DFT results

α-GaN, vacancy–P complex (VN–PN), charge 0, spin 1/2, about Cs symmetry, nucleus: Ga with 4 N at 1.94 to 1.95 Å, 3.2 Å from the atom with the most spin, mean of 2 alike / DFT-HSE06 / quadrupole coupling eQVzz/h of ⁶⁹Ga -2.57 MHz / field-gradient asymmetry η 0.72 / net spin on the atom (in its Voronoi cell) 0.006 electrons / net s spin on the atom (in its PAW sphere) 0.002 electrons / net p spin on the atom (in its PAW sphere) 0.003 electrons / net d spin on the atom (in its PAW sphere) 0.001 electrons